{"compound": "Pb4MgSeS4", "space_group": "#87", "method": "PET-MAD-S 1.6 (machine-learned potential)", "bulk modulus [GPa]": 48}
{"compound": "SrCo2Ga3", "space_group": "#63", "system": "substitutional Fe impurity at the Co site (Fe_{Co}), sublattice concentration 1/8", "method": "PBEsol", "remark": "doubtful: it relaxed to a cell whose proportions differ from the given one's by over 8%", "substitution energy [eV]": 0.4}
{"compound": "Hf2Mo2C3", "space_group": "#12", "method": "PBEsol", "density of states within about 0.2 eV of the Fermi level [states/eV per atom]": 0.412}
{"compound": "InSbTe3", "space_group": "#62", "system": "two-dimensional crystal, 1-layer", "method": "HISS", "calculated band gap [eV]": 1.4}
{"compound": "ordered YP0.8Sb0.2", "space_group": "#166", "method": "PBEsol", "remark": "without LO-TO splitting", "top optical phonon [cm-1]": 311}
{"compound": "Mo3Cr", "space_group": "#123", "method": "r²SCAN+SOC", "density of states within about 0.4 eV of the Fermi level [states/eV per atom]": 0.649}
{"compound": "Sc3Ga4Ge2", "space_group": "#189", "method": "N12", "density of states within about 0.2 eV of the Fermi level [states/eV per atom]": 0.430}
{"compound": "Cs2MgI4", "space_group": "I4/mmm", "method": "PBEsol", "energy of formation [eV/atom]": -1.5}
{"compound": "ScBi2SbTe6", "space_group": "#6", "system": "substitutional Se impurity at the Te site (Se_{Te}) (site 1 of 6), sublattice concentration 1/24", "method": "HSE06+D3(BJ)", "calculated widest gap near the Fermi level [eV]": 0.891, "calculated gap between filled and empty levels [eV]": 0.891}
{"compound": "copper(II) titanate", "space_group": "#2", "system": "substitutional P impurity at the O site (P_{O}) (site 3 of 3), sublattice concentration 1/18", "method": "N12", "calculated widest gap near the Fermi level [eV]": 1.153, "calculated gap between filled and empty levels [eV]": 0.000}
{"compound": "A15 Nb3Sb", "system": "neutral vacant Nb site (Va_{Nb}), 32 atoms/cell", "method": "PBEsol", "remark": "doubtful: the average over energy may be far from the value at the Fermi level itself, and can even change the other way", "density of states within about 0.4 eV of the Fermi level [states/eV per atom]": 0.694}
{"compound": "Y3Ru2Au", "space_group": "P4/mmm", "system": "Cd substituting for Au, 1 in 4", "method": "r²SCAN+SOC", "substitution energy [eV]": 1.2}
{"compound": "MnVB6", "space_group": "#8", "method": "r2SCAN", "mean distance from V to its 12 nearest neighbours [Å]": 2.237, "mean distance from Mn to its 12 nearest neighbours [Å]": 2.233}
{"compound": "YPd5Si", "space_group": "#123", "system": "neutral Si-on-Pd antisite defect (Si_{Pd}) (11-fold site), 28-atom cell, chemical potentials of the pure elements", "method": "PET-MAD-S 1.6 (machine-learned potential)", "defect formation energy [eV]": 1.3}
{"compound": "CaRhSiN", "space_group": "#129", "system": "(100)-oriented surface, 3.9 Å thick layer", "method": "r2SCAN", "mean distance to the nearest neighbour [Å]": 1.987, "distance between the film's outermost nuclei [Å]": 1.993, "shortest distance between two atoms [Å]": 1.673}
{"compound": "Hf2GaC", "space_group": "R3m", "system": "Ge substituting for Ga, 1 in 7", "method": "BEEF-vdW", "remark": "doubtful", "substitution energy [eV]": -0.2}
{"compound": "In2MnZr2S6", "space_group": "#12", "system": "(010)-oriented surface, 16.3 Å thick layer", "method": "HISS", "remark": "not the ground state", "electron affinity [eV]": 4.1}
{"compound": "sudovikovite (platinum(IV) selenide)", "method": "HSE06+D3(BJ)", "density of states within about 0.4 eV of the Fermi level [states/eV per atom]": 0.154}
{"compound": "Sr2P", "space_group": "#166", "method": "PBEsol", "energy of formation [eV/atom]": -0.9}
{"compound": "Ca2AgAuAs2", "space_group": "#187", "system": "(11-20)-oriented surface, 8.8 Å thick layer", "method": "LDA", "calculated band gap [eV]": 0.6}
{"compound": "Pb3Sn3Te2Se4", "space_group": "#8", "method": "HSE06", "remark": "doubtful: the k-points may have missed a band edge, or a crossing of bands", "calculated band gap [eV]": 0.3}
{"compound": "Ga2TeS", "space_group": "C2/m", "system": "sheet, 2 layers", "method": "HISS", "mean electron mass [m_e]": 0.23}
{"compound": "Ga5Al3As8", "space_group": "P1", "system": "neutral Ga vacancy (site 4 of 5), 32-atom cell, from the pure elements", "method": "PET-OMat-S (machine-learned potential)", "defect formation energy [eV]": 3.1}
{"compound": "Mg2ScCu", "space_group": "#139", "system": "(100)-oriented surface, 4.5 Å thick layer", "method": "HSE06", "remark": "doubtful: it includes the strain energy of another functional's geometry", "surface energy [J/m2]": 1.0}
{"compound": "MgIrSn", "space_group": "P4/nmm", "method": "MACE-MPA-0 (machine-learned potential)", "elastic constant C44 [GPa]": 12.22, "Poisson's ratio (Hill average)": 0.354}
{"compound": "Pd2B", "space_group": "#58", "system": "(010)-oriented surface, 10.2 Å thick layer", "method": "HSEsol", "calculated band gap [eV]": 0.0}
{"compound": "ordered Ta0.5Nb0.5W", "space_group": "#123", "system": "substitutional Hf impurity at the Ta site (Hf_{Ta}), sublattice concentration 1/8", "method": "HSE06", "density of states within about 0.4 eV of the Fermi level [states/eV per atom]": 0.706}
{"compound": "BiSb2GaTe6", "space_group": "P1", "system": "neutral Te-on-Sb antisite (site 2 of 2), 30-atom cell", "method": "r²SCAN+D3(BJ)", "calculated gap between filled and empty levels [eV]": 0.000}
{"compound": "Ru5Ir6Co", "space_group": "#71", "system": "(001)-oriented surface, 11.3 Å thick layer", "method": "r²SCAN+rVV10", "remark": "doubtful: it includes the strain energy of another functional's geometry", "surface energy [J/m2]": 3.7}
{"compound": "NaNpCO5", "space_group": "#31", "system": "(100)-oriented surface, 12.2 Å thick layer", "method": "MACE-MPA-0 (machine-learned potential)", "surface energy [J/m2]": 0.8}
{"compound": "Zr4AuAg", "space_group": "P4/mmm", "method": "TM", "calculated band gap [eV]": 0.0}
{"compound": "La2Al2Se", "space_group": "#166", "method": "N12", "calculated band gap [eV]": 0.0}